{"compound": "Ga2In2PAs3", "space_group": "Pm, #6", "method": "MACE-MPA-0+D3(BJ) (machine-learned potential)", "formation energy per atom [eV/atom]": -0.24}
{"compound": "Fe5Ag5C2", "space_group": "F-43m", "method": "GGA-PBE", "formation energy per atom [eV/atom]": 0.50}
{"compound": "CuGe2", "space_group": "I4/mmm", "method": "PET-OMat-S (machine-learned potential)", "formation energy per atom [eV/atom]": 0.27}
{"compound": "RuNiCoSi6", "space_group": "Imm2, #44", "method": "PET-OMat-S (machine-learned potential)", "formation energy per atom [eV/atom]": -0.38}
{"compound": "La3YO6", "space_group": "Cm", "method": "WC", "remark": "doubtful: it includes the strain energy of another functional's geometry", "formation energy per atom [eV/atom]": -3.47}
{"compound": "Sn2PbO3", "space_group": "P21/m, #11", "method": "GGA-PBE", "formation energy per atom [eV/atom]": -1.21}
{"compound": "Nb2TaZrN4", "space_group": "P3m1, #156", "method": "r²SCAN", "formation energy per atom [eV/atom]": -1.41}
{"compound": "Sc2PbCeO6", "space_group": "R32, #155", "method": "GGA-PBE", "formation energy per atom [eV/atom]": -2.90}
{"compound": "Hf4S5Se2Te", "space_group": "Cm, #8", "method": "PET-OMat-S (machine-learned potential)", "formation energy per atom [eV/atom]": -1.41}
{"compound": "AgSbSe2", "space_group": "P4/mmm, #123", "method": "PET-OMat-S (machine-learned potential)", "formation energy per atom [eV/atom]": -0.11, "observed": "AgSbSe2 (Fm-3m): formation enthalpy = -91 kJ/mol (298 K, EMF)"}
{"compound": "WZrMoHfO8", "space_group": "P2, #3", "method": "GGA-PBEsol", "formation energy per atom [eV/atom]": -2.59}
{"compound": "Mn4Ga3Al", "space_group": "Pmmm", "method": "rev-vdW-DF2", "remark": "doubtful: it includes the strain energy of another functional's geometry", "formation energy per atom [eV/atom]": -0.15}
{"compound": "TlNa3F6", "space_group": "Fm-3m, #225", "method": "GGA-PBEsol", "formation energy per atom [eV/atom]": -2.25}
{"compound": "ZrHfSi2S8", "space_group": "I-4m2, #119", "method": "MACE-MPA-0 (machine-learned potential)", "formation energy per atom [eV/atom]": -0.97}
{"compound": "Zr2BaCaO6", "space_group": "Amm2, #38", "method": "SevenNet-l3i5 (machine-learned potential)", "formation energy per atom [eV/atom]": -3.18}
{"compound": "Pb7SSe3Te3", "space_group": "Cm, #8", "method": "r²SCAN", "formation energy per atom [eV/atom]": -0.58}
{"compound": "B6AsSb5", "space_group": "P3m1, #156", "method": "LDA", "formation energy per atom [eV/atom]": 0.35}
{"compound": "Ni2CdO4", "space_group": "Fd-3m, #227", "method": "LDA", "remark": "doubtful: it includes the strain energy of another functional's geometry", "formation energy per atom [eV/atom]": -1.17}
{"compound": "Al2GeSiO7", "space_group": "Cm, #8", "method": "GGA-PBE", "formation energy per atom [eV/atom]": -2.53}
{"compound": "Li2PbSn", "space_group": "P4/mmm", "method": "MACE-MPA-0 (machine-learned potential)", "formation energy per atom [eV/atom]": -0.29}
{"compound": "CdTiO2Cl2", "space_group": "Pmm2", "method": "MACE-MPA-0+D3(BJ) (machine-learned potential)", "formation energy per atom [eV/atom]": -2.02}
{"compound": "HfWC2", "space_group": "R-3m, #166", "method": "PET-OMat-S (machine-learned potential)", "formation energy per atom [eV/atom]": -0.48}
{"compound": "SnIn6ZnN8", "space_group": "P3m1, #156", "method": "GGA-PBE", "formation energy per atom [eV/atom]": 0.10}
{"compound": "Al2In2BN5", "space_group": "R3m, #160", "method": "PET-MAD-S 1.6 (machine-learned potential)", "formation energy per atom [eV/atom]": -0.57}